We ran r²SCAN+rVV10 with HSE06 band edges on a Co dopant on a Hg site in Hg₂BeTe₃ (No. 36) and found that its unpaired electrons (charge 0) is 3 and its unpaired electrons (charge -1) is 2.
We ran r²SCAN+rVV10 with HSE06 band edges on a vanadium dopant on an In site in HgInAsSe (No. 160) (Δμ at the growth limit of lowest defect ΔHf) and found that its formation energy with Fermi level in mid gap is 1.42 eV.
We ran HSE on interstitial Li adjacent to a Ga dopant on a Si site in α-quartz SiO₂ (No. 154) (remark: Ga_Si–Li_i can rearrange into a lower defect) and found that its transition level above valence band (+1/0) is 0.37 eV and its transition level below conduction band (+1/0) is 7.42 eV.
We ran r²SCAN on Y₄HfN₅ (101) (No. 79) (top layer a half-occupied layer of N, then Y, N, Y and N) and found that its work function is 2.7 eV.
We ran HSE on Gd₄Zr₃O₁₂ (12̄0) (No. 2) (top layer O, then O and 2 O, from the bulk band edges) and found that its electron affinity is 1.3 eV.
When interstitial H adjacent to a Ge dopant on an Al site in alpha-Al₂O₃ (No. 167) is calculated with HSE, the metastable transition level above valence band (+2/+1) is 5.14 eV, the metastable transition level below conduction band (+2/+1) is 2.96 eV, the metastable transition level above valence band (+1/0) is 4.00 eV and the metastable transition level below conduction band (+1/0) is 4.10 eV.
When a Si dopant on a P site in NaP (No. 19) (Wyckoff position 4a at (0.15, 0.18, 0.12), chemical potentials most favourable to the defect) is calculated with r²SCAN with HSE06 band edges, the formation energy with Fermi level in mid gap is 1.47 eV.
When a Tm dopant on a Mg site in MgSiAsP (No. 24) (Δμ at the growth limit of lowest defect ΔHf) is calculated with r²SCAN with HSE06 band edges, the formation energy with Fermi level in mid gap is 1.60 eV.
We ran r²SCAN on the (100) surface of YAsP4 (P21/m) (ending in Y over As, from the bulk band edges) and found that its electron affinity is 4.6 eV.
We ran r²SCAN on the (100) surface of Ca5Si2O8(CO3) (P21/c) (ending in half a plane of Ca over O, O, O, Ca, SiO, SiO, Ca, O, O, O, 2 Ca and O, from the bulk band edges) and found that its electron affinity is -0.8 eV.
When a randomly substituted solid solution of Mn₀.₅Fe₀.₅SiO₃ (No. 14) is calculated with r²SCAN+U, the mean nearest neighbour distances (Mn–O) is 2.16 Å and the mean nearest neighbour distances (Fe–O) is 2.12 Å.
When Cs₄PbO₄ (001) (No. 14) (top layer 2 Cs, then O, from the bulk band edges) is calculated with HSE, the electron affinity is 0.4 eV.
When BaCaCoN₂ (001) (No. 12) (top layer Ba, then N, from the bulk band edges) is calculated with HSE (remark: The ionisation energy lies outside the usual range, so it may be wrong), the electron affinity is -0.1 eV.
When AuSnIrS₃ (001) (No. 63) (top layer S, then Ir and, on the other side, top layer AuSnS, then S) is calculated with r²SCAN, the mean surface energy is 0.52 J/m² and the mean tensile surface stress averaged over directions is 0.1 N/m.
We ran r²SCAN on a Ge dopant on a Si site adjacent to a Ge dopant on a Si site in 4H-SiC and found that its binding energy (positive if they attract) (Ge_Si(0) + Ge_Si(0) → Ge_Si–Ge_Si(0)) is -0.03 eV.
We ran r²SCAN+rVV10 on the (041) surface of NbNiTe5 (Cmcm) (ending in Te (out of NiTe2) over Te, half a plane of Te, Ni, half a plane of Te and Te) and found that its work function is 4.8 eV.
We ran r²SCAN on an excess electron self-trapped as a small polaron in CaNb₂O₄ (No. 57) (remark: no self-trapped carrier was found) and found that its trapping energy is 0.00 eV.
When Cd₅TeS₄ (112̄0) (No. 160) (top layer Cd₅TeS₄, then Cd₅TeS₄) is calculated with r²SCAN+rVV10, the surface energy is 0.5 J/m2.
When a Sb dopant on a Te site in Ba₂SrTeO₆ (No. 148) is calculated with r²SCAN with HSE06 band edges, the transition level above valence band (0/-1) is 1.24 eV and the transition level below conduction band (0/-1) is 4.04 eV.
We ran r²SCAN with HSE06 band edges on a native O interstitial in Ca₂Ta₂O₇ (No. 12) and found that its transition level above valence band (+2/+1) is 0.12 eV, its transition level below conduction band (+2/+1) is 6.12 eV, its transition level above valence band (+1/0) is 0.93 eV, its transition level below conduction band (+1/0) is 5.32 eV, its transition level above valence band (0/-1) is 3.09 eV and its transition level below conduction band (0/-1) is 3.16 eV.
We ran r²SCAN on Pd₃B (0001) (No. 182) (top layer a half-occupied layer of B, then 3 Pd) and found that its outer atoms move out from slab middle (B) is -2.23 Å.
When O vacancy in La2Zr2O7 (C2/m) (site 2c at 0 0 0.5) is calculated with r²SCAN with HSE06 band edges, the transition level above valence band (-1/-2) is 5.36 eV and the transition level below conduction band (-1/-2) is 0.28 eV.
We ran RPA+ on r²SCAN's orbitals on Ge migration by the interstitial mechanism in In2O3 (bixbyite, charge +2) (remark: this method missed its lab check) and found that its migration barrier (in all three dimensions) is 0.87 eV.
We ran r²SCAN on La₃NiAlS₇ (112̄0) (No. 173) (top layer La, then La) and found that its filled surface states above valence top is 0.23 eV and its tensile surface stress averaged over directions is 0.4 N/m.